Computed values

Q: What does r2SCAN give for a thallium dopant on a silicon site in hexagonal tungsten silicide (P6222, No. 180) (site fraction 1/18)?
A: The substitution energy is 3.64 eV.

Task: estimate the r2SCAN+SOC result for the Ge1 Sc3 Te2(001) surface (Fddd, No. 70) (18.0 Å thick).
Answer: work function 3.70 eV

Q: What does HSE06 give for a neutral selenium vacancy (site 3 of 3) in a sheet of ordered In0.5Ga0.5Se0.75Te0.25 (calculated in a cell of 32 atoms)?
A: The computed widest gap near the Fermi level is 1.575 eV and the computed gap between filled and empty levels is 1.575 eV.

Task: estimate the WC result for Ag3 O3 P1 (R3c, No. 161).
Answer: volume 13.3 Å³ per atom

Task: estimate the r2SCAN+SOC result for the intermetallic RuRh4Al5(101) surface (P4/mmm, No. 123) (5.8 Å thick) (remark: doubtful: it includes the strain energy of another functional's geometry).
Answer: surface energy 2.83 J/m²

Task: estimate the HSE06 result for an iron dopant on a platinum site in 1T-platinum(IV) selenide (P-3m1, No. 164) (site fraction 1/9).
Answer: density of states within about 0.4 eV of the Fermi level 0.101 states/eV per atom, spin polarisation near the Fermi level 4.04 %, net spin moment of the cell 0.807 μB and largest spin moment on one atom 1.377 μB

Task: estimate the HSE06 result for Mn substituting for Rh (site 1 of 2) in La8Rh5Co (I-4) (1 in 10) (remark: doubtful: the cells may be in different spin or electronic states, so their differences needn't come from the stated change).
Answer: density of states within about 0.4 eV of the Fermi level 0.585 states/eV per atom

Q: What does HSE06 give for the intermetallic PtAg(110) surface (P4/nmm, No. 129) (7.9 Å thick)?
A: The work function is 4.81 eV.

Task: estimate the HSE06 result for the (110) surface of Ru4Ir4Co (I4/mmm) (11.3 Å film).
Answer: density of states within about 0.2 eV of the Fermi level 0.804 states/eV per atom

Q: What does r2SCAN give for neutral antisite rhodium on the silicon sublattice in MgRhSi2 (magnesium rhodium silicide) (Cmcm, No. 63) (calculated in a cell of 32 atoms)?
A: The density of states within about 0.4 eV of the Fermi level is 0.301 states/eV per atom.

Q: What does OFR2 give for a silver dopant on a palladium site in intermetallic Pd2AuZn3 (P4/mmm, No. 123) (doped with 25% silver)?
A: The density of states within about 0.4 eV of the Fermi level is 0.309 states/eV per atom.

Task: estimate the r2SCAN+rVV10 result for intermetallic IrNiCuAg4 (Cm, No. 8).
Answer: density of states within about 0.4 eV of the Fermi level 0.728 states/eV per atom

Q: What does HSE06 give for a boron dopant on a gallium site (site 1 of 4) in InGa4AlP6 (indium gallium aluminum phosphide) (C2, No. 5) (site fraction 1/12)?
A: The computed widest gap near the Fermi level is 2.183 eV and the computed gap between filled and empty levels is 2.183 eV.

Task: estimate the HSE06 result for a strontium dopant on a barium site (site 2 of 2) in Ba3Fe2AlO9 (barium iron aluminum oxide) (P-3m1, No. 164) (site fraction 1/9).
Answer: density of states within about 0.4 eV of the Fermi level 0.104 states/eV per atom, spin polarisation near the Fermi level 66.83 %, net spin moment of the cell 21 μB and largest spin moment on one atom 3.965 μB

Task: estimate the HSE06 result for Co2NiB (I-4).
Answer: density of states within about 0.4 eV of the Fermi level 0.239 states/eV per atom, spin polarisation near the Fermi level -14.89 % and largest spin moment on one atom 2.078 μB

Task: estimate the HSE06+D3 result for Ga2Te5 (Cmc21).
Answer: lattice constant a 4.151 Å, lattice constant b 16.16 Å, lattice constant c 13.62 Å, density 5.653 g/cm³, mean distance to the nearest neighbour 2.659 Å and mean spacing of the layers 6.808 Å
When Ga2Te5 (tetragonal, I4/m) is measured, the density is 5.85 g/cm³.

Task: estimate the r2SCAN+SOC result for Pd3AuIn (Cmcm).
Answer: computed band gap 0.00 eV

Q: What does PBEsol give for intermetallic MgPd5Al4 (P4/mmm, No. 123) (remark: without LO-TO splitting)?
A: The top optical phonon is 323 cm⁻¹.

Task: estimate the r2SCAN result for Hf3P (hafnium phosphide) (I-4, No. 82).
Answer: density of states within about 0.4 eV of the Fermi level 0.604 states/eV per atom

Task: estimate the PBEsol result for a neutral oxygen vacancy (site 5 of 8) in ordered Sn0.75Ge0.25O2 (Cm, No. 8) (relative to the pure elements, supercell of 36 atoms).
Answer: defect formation energy 3.64 eV

Task: estimate the BLYP result for a thin film exposing the (101) face of intermetallic TiAg (ca. 14 Å thick).
Answer: density of states within about 0.2 eV of the Fermi level 0.775 states/eV per atom

Q: What does MS-B86bl give for intermetallic Pt4Cu (I4/m, No. 87)?
A: The density of states within about 0.2 eV of the Fermi level is 1.238 states/eV per atom.

Task: estimate the optB88-vdW result for a neutral gold vacancy (site 3 of 3) in intermetallic Y2Au4ZnGa3 (P-4m2, No. 115) (relative to the pure elements, supercell of 30 atoms) (remark: doubtful: it includes the strain energy of another functional's geometry).
Answer: defect formation energy 0.84 eV

Q: What does HSE06 give for a carbon dopant on a nitrogen site (site 3 of 4) in Ta2Nb5N7 (tantalum niobium nitride) (P-6m2, No. 187) (doped with 4.76% carbon)?
A: The computed gap between filled and empty levels is 0.000 eV.